Computed values

Formula  Space group  System  Theory  Remark  Result
InN (indium mononitride)  P63mc  substitutional Sn solute on the In site at the (0001) deformation fault (I2), net charge +1 e  DFT (r2SCAN)  not checked against measurements  segregation energy (on the site nearest the fault plane, negative if bound, from the side of the polar fault on which the guest's energy is lower) 0.112 eV; segregation energy (on the lowest site near the fault, negative if bound, from the side of the polar fault on which the guest's energy is lower) -0.002 eV
ZnTe (zinc telluride)  F-43m  substitutional O solute on the Te site at a coherent (111) twin boundary, twinned by rotation, not reflection, net charge 0  PBEsol on r²SCAN geometries  not checked against measurements  segregation energy (on the site nearest the fault plane, negative if bound) -0.017 eV